Simulation summary

PBEsol on HSE06 geometries predicts that the vacancy-tungsten pair (Vac_In–W_In) in bixbyite In2O3 (charge +1, spin 1/2, on the In site with 6 O at a mean 2.18 Å and the In site with 6 O at a mean 2.19 Å, about C1 symmetry, nucleus: In with 6 O at 2.15 to 2.20 Å, 4.51 Å from the atom with the most spin) (remark: this charge is never the stable one) has a CQ(¹¹⁵In) of 140 MHz and a ∫(ρ↑ − ρ↓) dV over the atom's Voronoi cell of 0.001 electrons.